First-principles data

Calculations on a native oxygen interstitial (O_i) in m-HfO2 (spin state with total moment 1 μB for defect charge +1 and 0 μB for defect charge 0) with HISS (remark: one vibration describes it poorly; such barriers missed their lab check, and real ones can be far lower) yield a Marcus barrier for conduction-band electron capture by the +1 charge state of 1.73 eV.